DFT results

aqueous-phase [Bi(NH3)(H2O)7]3+, dodecahedral geometry, singlet state
functional: ωB97M-V/SMD//B3LYP-D4 with no outer waters
IAO partial charge of Bi: 1.81 e
intrinsic atomic orbital charge on the ammonia ligand: 0.27 e
average intrinsic atomic orbital (IAO) charge per coordinated water molecule: 0.13 e
highest IAO charge on any H atom: 0.435 e

[Bi(NO3)(H2O)7]²⁺ complex in water, square antiprismatic, singlet, ligand bound by 1 O; ligand, in any protonation state: nitrate
functional: ωB97M-V/SMD//B3LYP-D4 with no outer waters
IAO partial charge of Bi: 1.85 e
IAO-derived net charge of bound NO3: -0.79 e
average intrinsic atomic orbital (IAO) charge per coordinated water molecule: 0.13 e
highest IAO charge on any H atom: 0.436 e

aqueous-phase [Bi(NH3)2(H2O)6]3+, dodecahedral geometry, singlet state
functional: ωB97M-V/SMD//B3LYP-D4 with no outer waters
IAO partial charge of Bi: 1.75 e
average intrinsic atomic orbital (IAO) charge per ammonia ligand: 0.27 e
average intrinsic atomic orbital (IAO) charge per coordinated water molecule: 0.12 e
highest IAO charge on any H atom: 0.433 e

[BiCl5(H2O)]2- in aqueous media, singlet with an octahedral ligand arrangement
functional: ωB97M-V/SMD//B3LYP-D4 with no outer waters
IAO partial charge of Bi: 1.33 e
mean q_IAO per Cl ligand: -0.68 e
intrinsic atomic orbital (IAO) charge of the aqua ligand: 0.09 e
highest IAO charge on any H atom: 0.424 e